First-principles data

formula & case & theory & remark & (+2/+1) charge transition level above the VBM of amorphous InGaZnO$_{4}$ [eV] & (+2/0) charge transition level above the VBM of amorphous InGaZnO$_{4}$ [eV] \\
\hline
V_O–2Cl complex near the interface of a-SiO$_{2}$ on a-InGaZnO$_{4}$ & 0.8 Å into the a-InGaZnO$_{4}$ from interface 1 & TASK & one site in one model; one charge is only metastable; includes a wider rearrangement of the stack; its depth differs with its charge; the same calculation in HSE06 missed its lab check & -0.51 & -0.12 \\